First-principles data

r2SCAN+rVV10//rev-vdW-DF2 run on the reaction ScCp3* → ScCp2* + (Cp)* on Al/Sc-terminated Al3Sc(111) (remark: this method puts whole depositions too far uphill) finished: ΔE of reaction with adsorbates at infinite separation = -0.83 eV
HSE06 at r2SCAN's lattice run on 4H-SiC [P63mc], interstitial F, 4H polytype, charge -1, C3v symmetry, local vibrational mode: the 2nd highest of 2 found about its light atoms, mostly of atoms other than the defect's F, 2-fold degenerate, in a phonon gap (remark: its lab check passed, but had no case like this; further local modes may be missing) finished: harmonic vibrational wavenumber = 718 cm⁻¹
transition-state theory on HSE06-D3(BJ)//r2SCAN+rVV10 run on clean Si(001)-2×1, reaction SiH2I2(g) → SiH2I* + I* (dissociative adsorption; the two halves go to neighbouring atoms of two dimers in one row) at whichever two nearby dimer atoms give the lowest path (bare Si and bare Si), 2.36 nm² cell (remark: r2SCAN+rVV10 missed its lab check on barriers; a lower path may exist; a state with two lone dangling bonds may have a lower, spin-polarized form) finished: log₁₀ of the rate of crossing the barrier from the gas, per free site, in s⁻¹, at p = 1 Torr and T = 1000 °C = 4.0, common logarithm of the rate constant in s⁻¹ for the adsorbed reactant to cross the barrier at 400 °C = 11.3, common logarithm of the rate constant in s⁻¹ for the adsorbed reactant to cross the barrier at 600 °C = 11.6, common logarithm of the rate constant in s⁻¹ for the adsorbed reactant to cross the barrier at 800 °C = 11.7, common logarithm of the rate constant in s⁻¹ for the adsorbed reactant to cross the barrier at 1000 °C = 11.9
rev-vdW-DF2 run on one chlorine atom incorporated on the nickel sublattice of NiSi at 3.3 Å below the Ni/Si-terminated (010) face, indexed with b < a < c (remark: this method missed its lab check on pure metals; metastable, as a structure with a displaced host atom lies lower) finished: ΔE_sub for μ(Cl) = E(HCl gas) − ½ E(H2 gas) and μ(Ni) = E(FM solid Ni) = 4.78 eV, energy of the impurity at this site relative to the same kind of site 5.0 Å deep (negative means more stable here) = -0.30 eV
r2SCAN+rVV10//rev-vdW-DF2 run on the reaction MoCp(NO)* → Mo(Cp)* + NO* on Mo(110) (remark: the same calculation in rev-vdW-DF2 missed its lab check; only an estimate, as no saddle converged) finished: activation energy (Ea) relative to the adsorbed reactant state = 1.05 eV
B2GP-PLYP-D3(BJ)//ωB97X-D3(BJ) run on gaseous InCl2(StBu), name: (tert-butanethiolato)dichloroindium (remark: not checked against measurements) finished: vertical IP = 9.38 eV, first adiabatic ionization energy = 8.91 eV, vertical electron affinity = 0.64 eV, EA_adiab = 1.91 eV, vertical electron detachment energy of the anion = 3.03 eV
LAK on r2SCAN geometries run on amorphous oxide with a metal composition of In:Ga:Zn = 4:1:1, In atom (neighbours O at 2.00, 2.06, 2.14, 2.16 and 2.40 Å; nearest metal In at 3.04 Å; 2.34 Å from the defect) at an O vacancy (charge +2; the missing O was bonded to 1 In, 1 Ga and 2 Zn; nearest metals In at 2.3 Å, Zn at 2.4 Å, Zn at 2.5 Å, Ga at 3.1 Å and Zn at 3.2 Å) (remark: such values missed their lab check, which had only other elements; a learned potential made the glass; includes a lasting rearrangement of the glass) finished: ¹¹⁵In nuclear quadrupole coupling constant (C_Q) = -382 MHz, asymmetry parameter η of the electric field gradient tensor = 0.76
r²SCAN run on amorphous phase of InGaZnO4 (270 K/ps quench), Ga atom (bonded to 5 O at 1.89 to 1.99 Å), defect-free, melt-quenched sample 4 (remark: such values missed their lab check; a learned potential made the glass) finished: gallium-71 quadrupolar coupling C_Q = 14.5 MHz, asymmetry parameter η of the electric field gradient tensor = 0.49
ωB97M-V/SMD//B3LYP-D4 run on H3O⁺-promoted hydrolysis of the Si–Cl bond of SiCl3-Cl in aqueous acid, extra explicit waters: 3, etchant: 1 M, mechanism: associative (remark: this method missed its lab check; probably too high, as the hydronium must stay beside the bond) finished: Δ‡G at 25 °C (greatest increase from the reactants or any preceding local minimum) = 80.2 kJ mol⁻¹, log10 of the pseudo-first-order Eyring rate constant per bond in s⁻¹ at 25 °C and 1 mol/L etchant = -1.3, log10 of the dilute-limit bimolecular TST rate constant per bond in M⁻¹ s⁻¹ at 25 °C = -1.3
r2SCAN+rVV10//rev-vdW-DF2 run on net deposition reaction MoBr4 (g) + 4 SiH3CH3 (g) -> MoSi2 (s) + 2 SiBr2 (g) + 6 H2 (g) + 4 CH3 (g) (remark: this method missed its lab check, putting depositions too far uphill) finished: electronic energy of reaction = 7.85 eV, ΔG_rxn (200 °C, each gas at 1 bar) = 2.98 eV, ΔG_rxn (300 °C, each gas at 1 bar) = 2.11 eV, ΔG_rxn (400 °C, each gas at 1 bar) = 1.24 eV
RPBE-D3//r2SCAN+rVV10 run on SiCl4 adsorbed on chlorinated α-Al2O3(0001), with 5.1 terminal Cl and 5.1 bridging OH per nm², 0.73 intact molecules per nm² (remark: not checked against measurements) finished: E_ads (negative for stable adsorption) = -0.24 eV
rev-vdW-DF2//r2SCAN+rVV10 run on β-Si3N4(0001) with 6.0 OH and 6.0 NH per nm², etch step (*N)2(*NH)Si(OH) + HF(g) → (*N)2(*NH)SiF + H2O(g) (HF replacing OH, with a neighbouring group of the surface as the proton's relay), 1.50 nm² cell (remark: r2SCAN+rVV10 missed its lab check on barriers; a higher saddle may lie on the way; the saddle covers only a later part of the step; the saddle covers only part of the step; the surface is metastable, as it has a lower form) finished: ΔE‡_rev (adsorbed products → TS) = 1.99 eV
r²SCAN run on Pd [Fm-3m], glide on (111) with slip vector 1/6[11-2], 2% in-plane biaxial compression (remark: not checked against measurements) finished: γ_usf with in-plane atomic positions held fixed and relaxation along the plane normal = 194 mJ/m², position of the unstable stacking fault as a fraction of the slip vector (normal relaxation only) = 0.6, τ_max (relaxed only along the normal) = 3.27 GPa, GSFE at full slip (normal relaxation only) = 135 mJ/m²
r2SCAN+rVV10 run on amorphous SiO2 surface with an OH density of 4.1 nm⁻², reaction OH* + PhSH → SPh* + H2O (PhSH = benzenethiol), lateral cell area: 1.45 nm² (remark: one patch of a glass that a learned potential made; the slab has a lower form) finished: final-state (FS) bond length of the new Si–S bond = 2.12 Å
detailed balance with unit sticking on r2SCAN+rVV10//rev-vdW-DF2 run on atomic F adsorbed on Co(0001) (remark: the same calculation in rev-vdW-DF2 missed its lab check on binding energies) finished: log10 of the rate constant for desorption in s⁻¹ at 200 °C = -33.6, log10 of the rate constant for desorption in s⁻¹ at 300 °C = -25.2, log10 of the rate constant for desorption in s⁻¹ at 400 °C = -19.3
r2SCAN+rVV10 run on AlN in the NaCl (B1) structure containing 8.33% zinc and 8.33% silicon on the metal sites, fully relaxed, single Al40Zn4Si4N48 SQS finished: effective coordination number of Al = 5.9, mean bond length at Al sites = 2.019 Å, effective coordination number of Si = 5.9, mean bond length at Si sites = 1.933 Å, effective coordination number of Zn = 6.0, mean bond length at Zn sites = 2.116 Å
r²SCAN run on amorphous In-Ga-Zn oxide (In:Ga:Zn = 2:1:1), O atom (bonded to 1 In and 2 Ga at 1.80 to 2.20 Å), defect-free, quenched sample 5 (remark: such values missed their lab check; a learned potential made the glass) finished: electric quadrupole coupling constant C_Q of the O-17 nucleus = 5.08 MHz, asymmetry parameter η of the electric field gradient tensor = 0.44
ωB97X-D3(BJ) run on GeCl4 + SiH2I2 → GeCl3I + SiH2ClI TS (ligand exchange, gas phase), singlet pathway finished: Ge-Cl distance (breaking bond) = 2.59 Å, Mayer bond order for the Ge-Cl bond being cleaved = 0.46, Si-I distance (breaking bond) = 2.53 Å, Mayer bond order for the Si-I bond being cleaved = 0.82, incipient Ge–I bond distance = 2.57 Å, MBO(Ge···I) for the bond being formed = 0.77
PBE0-D3(BJ)/SMD//B3LYP-D4 run on reaction of HF(aq) with the low-k SiOCH model cluster Si(CH3)(OH)2-OSi(OH)3 that cleaves the Si–O bond, extra explicit waters: 3, etchant: 1 M, mechanism: associative (remark: this method missed its lab check; the change with temperature is unreliable) finished: log10 of the pseudo-first-order Eyring rate constant per bond in s⁻¹ at 80 °C and 1 mol/L etchant = 0.5
PBEsol on r2SCAN+rVV10 geometries run on Ga-doped rutile TiO2 with 2 Ga replacing Ti and 2 interstitial Li per 8 formula units, most stable configuration found, cell and ions fully relaxed, C2 symmetry, ideal rutile axes (a ≤ b) (remark: not checked against measurements; functionals give different forms of the rutile cell) finished: ⟨Z*aa⟩ of O = -2.39 e, mean Born effective charge Z*bb of O = -2.34 e, mean Born effective charge Z*cc of O = -3.11 e, ⟨Z*aa⟩ of Li = 1.19 e, mean Born effective charge Z*bb of Li = 1.13 e, mean Born effective charge Z*cc of Li = 1.05 e
r2SCAN ΔSCF run on m-HfO2(010) with TiN(001) top and bottom electrodes, O atom (bonded to 3 Hf at 2.06 to 2.16 Å; 4.4 Å into the monoclinic HfO2(010) from the electrode's outer plane) in a stack (remark: atoms' shifts narrowly missed their lab check; one small model of the interface; the stack has a lower, rebuilt form; the shift's zero is unsure by a few tenths of an eV) finished: oxygen 1s binding energy minus its average over the monoclinic HfO2(010) region 3 to 5.5 Å away from the metal = 0.12 eV
r2SCAN+rVV10 on r2SCAN geometries run on an extra Ru atom in hydrogenated amorphous silicon carbonitride (SiCN:H) with 21% H, mean over cells' lowest sites (remark: not checked against measurements; the glass is a bond-switching model; the guest binds to a flaw of the glass in some cells) finished: (+1/0) defect level above the top of the valence band = 0.15 eV, (0/-1) defect level above the top of the valence band = 1.87 eV
ωB97M-V/C-PCM//B3LYP-D4 with no outer waters run on stepwise complex formation equilibrium [BF3(H2O)] + F⁻ ⇌ [BF4]⁻ + H2O in aqueous medium (remark: the same calculation in ωB97M-V/SMD missed its lab check) finished: log10 of the association constant at 25 °C = 26.2
r2SCAN-D4/SMD//B3LYP-D4 run on the aqueous cleavage of the Al-O bond of Al(OH)2(H2O)-OAl(OH)2(H2O) (a cluster model of Al2O3) by H2SO4, 3 further explicit waters, etchant at 1 mol/L, its parts already together, a path on which the metal first binds the new group (remark: this method missed its lab check; the metal has fewer neighbors than in many solids, so may react far more easily than its film; the metal may hold too few waters; ωB97M-V's barriers on metals are below measured ones; forms with a further bridge, which can be much lower, were left out) finished: Δ‡G at 25 °C (greatest increase from the reactants or any preceding local minimum) = 58.8 kJ mol⁻¹, per-bond log10 TST rate (rate in s⁻¹) for 1 M preassociated etchant at T = 25 °C = 2.5
r2SCAN+rVV10 run on 1 ML H(fcc)/Ru(0001), C atom (in C9H24NO3Si, which has no bond to the surface; bonded to 2 H, O and C; 4.1 Å above the adsorbate-free surface's top heavy atom; one of 2 alike) of reacted (3-aminopropyl)triethoxysilane (turned into C9H24NO3Si (with H from the slab, with no bond to the surface)), surface concentration Γ = 0.63 nm⁻² (remark: other products may be lower) finished: smallest bond length d(C–H) = 1.09 Å, length of the longest carbon–hydrogen bond = 1.10 Å, length of the C–O bond = 1.44 Å, interatomic distance between bonded C atoms = 1.51 Å
LAK + Boltzmann transport run on clean, flat Si-terminated B20-CoSi(110) surface, terminated with the top layer 0.58 Å above the next (Co/Si) layer, (1×1) surface cell (remark: the same calculation in r2SCAN missed its lab check on pure metals; leaves out conduction by topological surface states) finished: 1 − p, with p the Fuchs specularity parameter (0 for specular reflection) = 0.140, resistivity size-effect coefficient per surface, Δρ × t, thick-film limit, average over current directions = 33.93 μΩ cm nm, resistivity increase due to surface scattering times film thickness, per surface, for thick films carrying current along [001] = 39.01 μΩ cm nm, resistivity increase due to surface scattering times film thickness, per surface, for thick films carrying current along [1-10] = 28.67 μΩ cm nm, surface diffuseness 1 − p of the unrelaxed structure (0 = fully specular) = 0.144, resistivity size-effect coefficient per surface, Δρ × t, thick-film limit, diffuse limit (p = 0) = 241.97 μΩ cm nm
RPBE on rescaled rev-vdW-DF2 geometries run on Hf in place of one Ir atom 3.5 Å below the Si-terminated IrSi(011) surface, axes b < a < c (remark: the same calculation in rev-vdW-DF2 missed its lab check on pure metals; a whole plane shifted sideways, so it may depend on the slab's size) finished: E_sub (Hf replacing Ir, solid Hf and Ir as references) = 0.11 eV
r²SCAN run on amorphous Ga2O3 (a-Ga2O3), O atom (bonded to 3 Ga; to 4 Ga without the defect; 2.60 Å from the defect) at an O vacancy (charge 0; the missing O was bonded to 3 Ga; nearest metals Ga at 1.7 Å, Ga at 1.9 Å, Ga at 3.1 Å, Ga at 3.2 Å and Ga at 3.7 Å) (remark: such values missed their lab check; a learned potential made the glass; includes a lasting rearrangement of the glass) finished: electric quadrupole coupling constant C_Q of the O-17 nucleus = 6.50 MHz, asymmetry parameter η of the electric field gradient tensor = 0.21
r2SCAN+rVV10 in VASP run on H2Se on F-terminated monoclinic HfO2(-111), 18.3 F per nm², 0.76 intact molecules per nm² (remark: not checked against measurements; the surface is metastable, as it has a lower form; a bond of the surface opens) finished: E_ads (negative for stable adsorption) = -0.65 eV
PBE0-D3(BJ)//ωB97X-D3(BJ) run on gas-phase dissociation ZnCl(OMe) → Zn(OMe) + Cl (remark: not checked against measurements) finished: 0 K bond dissociation energy = 4.39 eV
RPBE ΔSCF on r2SCAN+rVV10 geometries run on adsorbate-free Cu(111), surface Cu atom (bonded to 9 Cu, and to Mg of the adsorbate; level with the adsorbate-free surface's top heavy atom; one of 4 alike) beside intact adsorbed MgCp2, surface concentration Γ = 1.14 nm⁻² (remark: its lab check passed, but had no case like this; partly dissociated, with a bond stretched by over 18%; at best metastable, as a reacted form is lower) finished: Cu 2p3/2 BE (vs. EF, one-point calibration to experiment) = 932.59 eV, ΔBE(Cu 2p3/2) vs. the substrate peak = -0.22 eV
scalar-relativistic r2SCAN run on pair of neutral Cu and Rb atoms in vacuum, pair energy minus the sum of the isolated-atom energies, lowest state found (remark: not checked against measurements) finished: V(r = 1.2 Å) = 44.95 eV, V(r = 1.3 Å) = 28.73 eV, V(r = 1.4 Å) = 18.27 eV, V(r = 1.5 Å) = 11.52 eV, V(r = 1.6 Å) = 7.168 eV, V(r = 1.8 Å) = 2.486 eV